Simulation summary

HSE gives orthorhombic Al₂Cu₂IrRu (space group Fmm2) a formation enthalpy of -0.11 eV/atom.
HSE gives Sn3In2Se6 (space group P-31m) (remark: doubtful: it includes the strain energy of another functional's geometry) a formation enthalpy of -0.43 eV/atom.
PET-MAD-S 1.6 (machine-learned potential) predicts that tetragonal N₅SnY₄ (space group I4/m) has a formation enthalpy of -1.53 eV/atom.
optB86b-vdW gives tetragonal CoFeSn₄ (space group I422) a formation enthalpy of -0.07 eV/atom.
GGA-PBEsol gives orthorhombic Li₂SiTe₃ (space group Imm2) a formation enthalpy of -0.48 eV/atom.
HSE gives orthorhombic Co₆Pd₂SbSn₃ (space group Pmm2) (remark: doubtful) a formation enthalpy of -0.11 eV/atom.
MACE-MPA-0 (machine-learned potential) predicts that Y3P2 (space group R-3m) has a formation enthalpy of -1.28 eV/atom.
HSE gives trigonal S₃SrY₂ (space group P3̄m1) (started as P-3m1 (form 1)) (remark: doubtful: it includes the strain energy of another functional's geometry) a formation enthalpy of -2.20 eV/atom.